Q: What does HSE06 hybrid DFT give for Li2ReBr4Cl2 [P-1] (remark: not the ground state; doubtful: it includes the strain energy of another functional's geometry)?
A: The Li2ReCl6–Li2ReBr6 mixing energy (R-3 endmembers as reference) is 1.592 meV per atom.